Calculated properties

AlLiO2 (space group P4/mmm, no. 123); MACE-MPA-0 (machine-learned potential); single-crystal elastic constant C44: 197.5 GPa
HfNTi (010) surface (space group Pmn2_1, no. 31), d_slab = 10.4 Å; GGA-PBE; DOS near EF (about ±0.2 eV): 0.922 states/eV per atom
NaTl (space group Pm-3m), (110) surface, 16.3 Å film; PBE+D3(BJ) (remark: doubtful: it includes the strain energy of another functional's geometry); surface energy σ: 0.47 J m⁻²
BaSrBi3Sb3 (space group P-4m2); r²SCAN (remark: doubtful: it includes the strain energy of another functional's geometry); E_form: -0.45 eV atom⁻¹
BiSbSeTe2 (space group R3m), sheet, 1 layer; PBE+D3(BJ) (remark: doubtful); valence band maximum below the vacuum level: 5.52 eV
O4TiZr (space group P4/nbm, no. 125); GGA-PBE; volume per atom: 10.7 A^3/atom
GeSi3 (100) surface (space group C2/m, no. 12), d_slab = 12.7 Å, hydrogen termination; GGA-PBEsol; slab thickness between the outermost non-H nuclei: 10.24 Å; minimum pair distance r_min (H atoms omitted): 2.344 Å
gray Se; GGA-PBE (remark: doubtful: the k-mesh, or the interpolation on it, may be too coarse); lattice constant a: 4.594 Å; c lattice constant: 5.032 Å; vs observed: a = 4.366, c = 4.954 Å (gray hexagonal)
Ag, film, in (001) orientation,, around 10 Å in thickness; GGA-PBE; work function Φ: 4.29 eV
CoCu2S4 (space group Imma, no. 74); r²SCAN; ρ_calc: 4.750 g/cm³; average nearest-neighbor distance ⟨dNN⟩: 2.256 Å; lattice constant a: 6.717 Å; lattice parameter b: 6.810 Å; c lattice constant: 9.608 Å; average distance from Co to its 4 nearest neighbors: 2.251 Å
CoNi2Si6 (space group P-3m1), (10-10) surface, 9.9 Å film; GGA-PBE; surface energy σ: 1.51 J m⁻²
rocksalt SnTe (space group Fm-3m, no. 225), neutral vacancy on the Sn sublattice (V_{Sn}), in the tellurium-rich limit, using a cell of 32 atoms; LDA; defect formation enthalpy ΔHf: 0.49 eV